First-principles data

Q: What does MACE-MPA-0 (machine-learned potential) give for Li3Co2TaO6 (C2/m)?
A: The lowest ω_opt(Γ) (< 0 if imaginary) is 56.68 cm⁻¹.

Task: estimate the MACE-MPA-0 (machine-learned potential) result for HfZrSi2O8 (I-4m2) (under 12 GPa).
Answer: lowest ω_opt(Γ) (< 0 if imaginary) 107.0 cm⁻¹

Task: estimate the LDA result for chalcopyrite LiGaTe2.
Answer: lowest ω_opt(Γ) (< 0 if imaginary) 41.04 cm⁻¹

Task: estimate the PET-MAD-S 1.6 (machine-learned potential) result for CdZnO2 (P3m1) (+4.5% biaxial strain in the (0001) plane, other dimensions held).
Answer: lowest ω_opt(Γ) (< 0 if imaginary) 78.33 cm⁻¹